We ran r²SCAN on germanium replacing indium in BInP2 (P3m1, No. 156) (on 1 of 9 sublattice sites) and found that its density of states within about 0.4 eV of the Fermi level is 0.162 states/eV per atom. When ordered Au5Sb0.5As0.5 (R32, No. 155) is calculated with PBE (remark: doubtful: it includes the strain energy of another functional's geometry), the energy of mixing from Au5Sb and Au5As in the R32 structure is 0.337 meV/atom. When the (100) surface of CuSbS2 (Pnma) (15.0 Å film) is calculated with PBEsol, the ionization potential is 5.11 eV. As measured, CuSbS2 (Pnma) has an ionisation energy of 4.98 eV (XPS). We ran PET-OMat-S (machine-learned potential) on Ge2IrNi (Pmn21, No. 31) and found that its lowest optical phonon at the zone centre (negative if imaginary) is 70.86 cm⁻¹.